Computed values

We ran HSE06+SOC on conduction-band electrons in BaSeF6 in R-3m and found that its Seebeck coefficient at 300 K (doping 1e+18 per cm³) is -698 μV/K, its Seebeck coefficient at 300 K (doping 1e+19 per cm³) is -500 μV/K, its Seebeck coefficient at 300 K (doping 1e+20 per cm³) is -306 μV/K and its Seebeck coefficient at 300 K (doping 1e+21 per cm³) is -131 μV/K.
When conduction-band electrons in Ge4SeS3 in P-1 is calculated with HSE06+SOC, the Seebeck coefficient at 300 K (doping 1e+18 per cm³) is -575 μV/K, the Seebeck coefficient at 300 K (doping 1e+19 per cm³) is -378 μV/K, the Seebeck coefficient at 300 K (doping 1e+20 per cm³) is -193 μV/K and the Seebeck coefficient at 300 K (doping 1e+21 per cm³) is -49 μV/K.
When holes in α-Sn2P2O7 in P21/c is calculated with r2SCAN+SOC, the Seebeck coefficient at 300 K (doping 1e+18 per cm³) is 634 μV/K, the Seebeck coefficient at 300 K (doping 1e+19 per cm³) is 437 μV/K, the Seebeck coefficient at 300 K (doping 1e+20 per cm³) is 249 μV/K and the Seebeck coefficient at 300 K (doping 1e+21 per cm³) is 97 μV/K.
We ran HSE06+SOC on holes in Hf3O3N2 in Cmc21 and found that its Seebeck coefficient at 300 K (doping 1e+18 per cm³) is 687 μV/K, its Seebeck coefficient at 300 K (doping 1e+19 per cm³) is 489 μV/K, its Seebeck coefficient at 300 K (doping 1e+20 per cm³) is 295 μV/K and its Seebeck coefficient at 300 K (doping 1e+21 per cm³) is 122 μV/K.